With DFT (LDA), we obtain for substitutional I on the Te site in Sc7Te (space group Cmcm, #63) (substituted fraction x = 1/4) an electronic DOS in a window of about ±0.4 eV centered on the Fermi energy of 1.357 states/eV per atom.

With HSE03, we obtain for NbRh (space group P2/m, #10) an electronic DOS in a window of about ±0.2 eV centered on the Fermi energy of 0.839 states/eV per atom.